Crystal, Functional, Cell volume per atom [Å3/atom]
CrB-type YGe, LDA, 21.4